{"compound": "K4BeP2", "space_group": "R-3m, No. 166", "method": "r²SCAN+D3(BJ)-ATM", "orientationally averaged electronic relative permittivity εr,∞": 3.978, "directionally averaged long-wavelength refractive index": 1.994}
{"compound": "RbCdP", "space_group": "P-6m2, No. 187", "method": "HLE16", "remark": "doubtful", "orientationally averaged electronic relative permittivity εr,∞": 6.742, "directionally averaged long-wavelength refractive index": 2.597}
{"compound": "BaMgS2O8", "space_group": "R-3, No. 148", "system": "(10-10) plane strained biaxially by -1.2%", "method": "r²SCAN+D3(BJ)-ATM", "orientationally averaged electronic relative permittivity εr,∞": 2.657, "directionally averaged long-wavelength refractive index": 1.630}
{"compound": "Y2Au2S3O", "space_group": "Pm, No. 6", "method": "GGA-PBEsol", "orientationally averaged electronic relative permittivity εr,∞": 7.604, "directionally averaged long-wavelength refractive index": 2.758}
{"compound": "Ag2Al2STeSe2", "space_group": "C2, No. 5", "system": "+1% biaxial (001) strain at constant perpendicular cell length", "method": "GGA-PBEsol", "remark": "doubtful", "orientationally averaged electronic relative permittivity εr,∞": 7.574, "directionally averaged long-wavelength refractive index": 2.752}
{"compound": "PbNbNO2", "space_group": "I4cm, No. 108", "method": "GGA-PBEsol", "orientationally averaged electronic relative permittivity εr,∞": 8.663, "directionally averaged long-wavelength refractive index": 2.943}
{"compound": "Rb2SrOsO6", "space_group": "Fm-3m, No. 225", "method": "DFT-LDA", "remark": "doubtful", "orientationally averaged electronic relative permittivity εr,∞": 4.372, "directionally averaged long-wavelength refractive index": 2.091}
{"compound": "BeMgCd2Te4", "space_group": "P-42m, No. 111", "method": "GGA-PBEsol", "orientationally averaged electronic relative permittivity εr,∞": 7.681, "directionally averaged long-wavelength refractive index": 2.772, "optical anisotropy Δn (ne − no)": 0.021}